First-principles data

Task: estimate the r2SCAN-D4//ωB97X-D3(BJ) result for the gas-phase ion-pair formation e⁻ + Hf(NMe2)(OH) → Hf(NMe2)⁺ + OH⁻ + e⁻ (remark: not checked against measurements).
Answer: 0 K thermochemical threshold energy 9.68 eV

Task: estimate the ωB97M-V//ωB97X-D3(BJ) result for the gas-phase dissociative electron attachment e⁻ + MnH(CO)4 → Mn(CO)4⁻ + H (remark: not checked against measurements; far from the other functionals; the double hybrid and the other functionals disagree).
Answer: 0 K thermochemical threshold energy 0.93 eV